NaBi2 in P4/mmm; r²SCAN+rVV10; ΔH_f: -0.2 eV atom⁻¹
AlSbO4 in P2/c; DD-r²SCANH with spin-orbit coupling; difference between the lowest direct and fundamental band gaps (E_dir − E_g) in DD-r2SCANH: 0.00 eV